Computed values

monoclinic HfTi5Sn2O (space group No. 8) by r²SCAN → Hf-site bond distance averaged over the first neighbor shell 2.231 angstrom